{"compound": "RbKReF6", "space_group": "P-31c", "method": "r²SCAN", "Re–F nearest-neighbor distance [Å]": 1.96, "K–F nearest-neighbor distance [Å]": 2.69, "Rb–F nearest-neighbor distance [Å]": 2.81}